| compound | space group | case | method | mean radial displacement of the defect's first coordination shell (positive outward) [angstrom] | largest displacement of a host atom [angstrom] |
|---|---|---|---|---|---|
| Sc3Ga2Al3P8 | Cmm2 | neutral Ga-on-P antisite (next to 2 Al, 1 Ga and 1 Sc), 32-atom cell | DFT (r2SCAN) | 0.000 | 0.444 |
| HfTa2Si2 | P4/mbm, no. 127 | neutral Hf vacancy defect, 30-atom supercell | DFT (r2SCAN) | -0.122 | 0.127 |
| Ta3V2N5 | P-6m2, no. 187 | neutral Ta vacancy defect (site 1 of 2), 40-atom supercell | DFT (r2SCAN) | 0.058 | 0.143 |
| Sn7Ge9 | P3m1, no. 156 | neutral Sn vacancy defect (site 7 of 7), 48-atom supercell | DFT (r2SCAN) | -0.753 | 2.355 |